Calculated properties

## Fe3Ni4Ga in Fmmm
PBEsol results
magnetic moment: 1.17 μ_B/atom

## defect chalcopyrite cadmium thioaluminate, Si dopant on an Al site (SiAl) (site 2 of 2), 1 in every 10 substituted
r²SCAN results
cell length a: 5.678 Å
lattice parameter c: 9.926 Å
average of the 4 shortest interatomic distances from the doping site: 2.180 Å
relative variation of the volume per atom: 0.622 %